Calculated properties

Formula	Space group	Case	Method	Remark	Result
BAs (F-43m) at 6.25% Si occupancy of the B site (2.3×10²¹ Si atoms per cm³)	-	periodic dopants in the neutral charge state, lattice vectors of the r2SCAN-relaxed undoped host, spin-orbit effects omitted	HSE06 on r2SCAN geometries	this method missed its lab check	m*_opt (electrons) 0.389 m₀; unscreened plasma frequency 2.85 eV
P21/c ZrO2 co-doped with 3.12% Al on the cation sublattice and 1.56% H on the anion sublattice	-	no applied stress, one SQS realization with cell contents Zr31AlO63H	r2SCAN+rVV10	-	⟨ε^S⟩, static relative permittivity 19.2; smallest principal component of the clamped static dielectric tensor 15.8; middle principal static relative permittivity at fixed strain 20.2; largest principal static dielectric constant at fixed strain 21.5
α-aluminium oxide	-	carbon-vacancy pair (C(O)–Va(O)), spin magnetic moments of 0 and 1 μB in charge states +2 and +1, respectively, metastable in charge state +1	HISS	it has rearranged away from the named sites; this method missed its lab check	ε(2+/1+) − Ev 3.81 eV; Ec − ε(2+/1+) 5.63 eV
Si vacancy near the SiO2/4H-SiC(1-100) interface	-	in 4H-SiC, 1.9 Å from interface 1, site coordinated by 4 C	TASK	one site in one model; the defect moves or rebonds away from this site; its rebonding leaves an atom further out short of a bond; the same calculation in HSE06 missed its lab check	defect level (+2/+1) above EV of 4H-SiC 0.80 eV
fcc Al Σ3(112)[1-10] symmetric tilt GB with Ni solute	-	interstitial solute, areal density 1.28 nm⁻²	r2SCAN meta-GGA	the solute changed the boundary's structure	d_min(Ni-Al) 2.35 Å; increase in normal expansion over the pure, solute-free grain boundary 0.01 Å
substitutional lanthanum on an tantalum site in a-Ta75Si25	-	mean across local environments, one per site	PBEsol on r2SCAN geometries	not checked against measurements; a learned potential made the glass	substitution energy relative to bulk La and bulk Ta 2.72 eV
polar o-Hf0.5Zr0.5O2 with 12.5% of the cations replaced by Ti	-	(111) layer under equibiaxial strain of -2%, one Hf14Zr14Ti4O64 special quasi-random cell, domain-wall-free switching with interchange of spacer and polar sublayers	GGA-PBEsol	the same calculation in r2SCAN+rVV10 missed its lab check; real films switch at far lower fields	intrinsic coercive field from the maximum slope of the switching path, forward 9.4 MV/cm; intrinsic Ec from the steepest slope of the path (backward) 13.1 MV/cm
4H-carborundum	-	beryllium-chlorine pair (Be(Si)–Cl(C)), hexagonal (h) C site and quasicubic (k) Si site, spin moment 0 μB (q = +1) and 1 μB (q = 0), metastable at q = +1	DD-r2SCAN	-	total mass-weighted distortion ΔQ (+1/0) 1.52 amu^½ Å; largest single-atom relaxation between charge states +1 and 0 0.26 Å
intragranular diffusion of Sn in bulk Cu	-	-	RPBE	the same calculation in r2SCAN missed its lab check	E(substitutional Sn) − E(most stable Sn state there) 0.00 eV; energy of substitutional Sn paired with an Cu-site vacancy, relative to the lowest-energy Sn state there 0.72 eV
hafnium dioxide	Pca21	cleavage along the (100) plane, polar orthorhombic structure, axes b < c < a, cut between atomic planes 0.17 Å apart, with O outermost on both sides, reconstructed in a cell of 7.13 × 7.13 Å	r2SCAN meta-GGA	not checked against measurements; may depend on the slab's thickness; not fully relaxed	relaxed cleavage energy (sum over both faces, most stable structure found in r2SCAN) 3.38 J/m^2
oxygen vacancy in amorphous In–Sc–O (In:Sc = 5:1)	-	per-site values, averaged	DD-PBE0 + transition-state theory with r2SCAN prefactors	a learned potential made the glass; not checked against measurements	common logarithm of the vacancy jump frequency in s⁻¹ over the lowest barrier, charge state +2, at 100 °C 4.7; common logarithm of the vacancy jump frequency in s⁻¹ over the lowest barrier, charge state +2, at 250 °C 7.1; common logarithm of the vacancy jump frequency in s⁻¹ over the lowest barrier, charge state +2, at 400 °C 8.4
a-In-Zn-O (cation ratio In:Zn = 1:5)	-	O atom (bonded to 1 In and 2 Zn; to 2 In and 2 Zn without the defect; 2.34 Å from the defect) at an O vacancy (charge +2; the missing O was bonded to 1 In and 2 Zn; nearest metals In at 2.1 Å, Zn at 2.3 Å, Zn at 2.4 Å, Zn at 3.1 Å and Zn at 3.1 Å)	r2SCAN meta-GGA	such values missed their lab check; a learned potential made the glass	¹⁷O C_Q 4.15 MHz; quadrupole asymmetry parameter η 0.18
single magnesium adatom on the bare NiSi(010) surface indexed in the Pnma setting with b as the smallest lattice parameter	-	-	transition-state theory on RPBE with r2SCAN+rVV10's prefactor	the same calculation in r2SCAN+rVV10 missed its lab check on barriers; probably depends on the cell's size; the thin slab distorts; the surface is metastable, as it has a lower form	hopping rate per path in the second easiest direction at 25 °C 0.00020 s⁻¹; hopping rate per path in the second easiest direction at 100 °C 0.41 s⁻¹; hopping rate per path in the second easiest direction at 250 °C 2500 s⁻¹; hopping rate per path in the second easiest direction at 400 °C 310000 s⁻¹
(01-12) facet of InF3	-	ligand transfer F* + SiCl4 → Cl* + SiFCl3, which hands Cl to a top In atom (originally bonded to 6 F; already with 1 Cl in place of as many F), simulation cell with a 1.17 nm² cross-section parallel to the surface	RPBE//r2SCAN+rVV10	not checked against measurements	energy of adsorption before the reaction step (negative if bound) 0.40 eV; energy of reaction from isolated reactants to desorbed products, with the surface in its most stable structure found -0.28 eV
tungsten monocarbide	P-6m2	interstitial chromium (Cr(i))	r2SCAN meta-GGA	not checked against measurements	dissolution energy of Cr, referenced to bulk Cr 7.90 eV
O-site N with added H close to the a-Al2O3/a-InGaZnO4 interface	-	2.5 Å deep in a-InGaZnO4, measured from interface 1	HSE06 hybrid DFT	one site in one model; includes a wider rearrangement of the stack; the passivant doesn't stay bonded at the defect; an unsure charge correction; not checked against measurements	passivation reaction energy at the midgap Fermi level of amorphous InGaZnO4, chemical potential set by H2 molecules (negative if exothermic) -1.75 eV